Compound, System, Method, Remark, Result
free-standing (011) slab of polar orthorhombic (Pca21) HfO2 with 8 cation layers, "polar axis along c, 1 O per surface replaced by 2 F each, per 37 Å² cell", one-shot HSE06 on r²SCAN+rVV10 orbitals and geometries, not checked against measurements; it may have no barrier to the lower form; only metastable; the k-mesh can miss a band edge, bulk-referenced electron affinity (positive polarization face) 2.02 eV; E_ea relative to the bulk conduction-band edge (negatively polarised face) 3.34 eV
freestanding (100)-oriented nonpolar Pbcn Hf0.5Zr0.5O2 thin film with a thickness of 5 cation layers, "indices defined for lattice constants 4.9, 5.7, 5.2 Å, hafnium and zirconium occupying alternate planes, nothing adsorbed", one-shot HSE06 on r²SCAN+rVV10 orbitals and geometries, not checked against measurements; the k-mesh can miss a band edge, "χ (bulk CBM, two-surface average) 2.29 eV"
"free-standing ZrO2 slab (parent phase: monoclinic P21/c, orientation: (-101), cation layers: 8)", "biaxial strain ε = -3%, bare surfaces", r²SCAN+rVV10, not checked against measurements; the k-mesh can miss a band edge, "χ (bulk CBM, two-surface average) 2.59 eV"
unsupported 4-cation-layer slab model of the rutile (P42/mnm) TiO2 (110) surface, "2×1 cell, with 1 × (O replaced by 2 F) on each face per 38 Å² cell", r²SCAN+rVV10, not checked against measurements; the k-mesh can miss a band edge, "χ (bulk CBM, two-surface average) 5.88 eV"